According to r2SCAN meta-GGA, Zr3Ir2CuGa2Al [No. 38] has a Drude plasma energy ħΩ_p of 3.55 eV, a Fermi velocity v_F (rms) of 6.44 ×10⁵ m/s, a ρλ of 26.6 ×10⁻¹⁶ Ω m², a min. plasma freq. of 1.27 eV, a largest principal value of ω_p of 5.78 eV and a resistivity × MFP along the best axis of 10.3 ×10⁻¹⁶ Ω m².